formula	space group	system	theory	result
RbCO2N5	Cc	-	r²SCAN	number of 2p electrons per nitrogen atom in filled states 3.0; occupied N 2p band center relative to the valence band maximum -3.26 eV
La2MnNi3P4	P-4m2	-	r²SCAN	formation energy per atom -1.1 eV/atom
GeSeS	Pmm2	-	r2SCAN+rVV10	hole DOS mass mdh 2.4 m0; VB effective density of states at 300 K 9.1e+19 per cm³; energy spacing of the two uppermost valence bands 1.76 eV
Ag4ZnGa7	P-3m1	-	r²SCAN	bulk modulus K 80 GPa
ordered In0.2Ga0.8	I4/mmm	-	r²SCAN	orbital-resolved DOS at EF for In 5s (eV⁻¹ per In atom) 0.19; orbital-resolved DOS at EF for In 5p (eV⁻¹ per In atom) 0.23; orbital-resolved DOS at EF for Ga 4s (eV⁻¹ per Ga atom) 0.075; orbital-resolved DOS at EF for Ga 4p (eV⁻¹ per Ga atom) 0.24
Y3RuGe2	Pnma	99Ru Mössbauer spectrum	r²SCAN	chemical isomer shift of Ru relative to ruthenium metal -0.12 mm/s; signed quadrupole coupling constant (QCC) of Ru 1.11 mm/s; Vzz at the Ru nucleus 14.4 ×10²¹ V/m²; ηQ(Ru) 0.38
SrIn(BO3)2	R-3	-	r²SCAN	cell volume per atom 13 Å³/atom
Hf2FeCoIr2Al2	P-4m2	-	r²SCAN	modulus of rigidity 111 GPa; elastic modulus (E) 284 GPa; Poisson ratio (ν) 0.27; calculated density 12.9 g/cc; K 207 GPa; A^U 0.09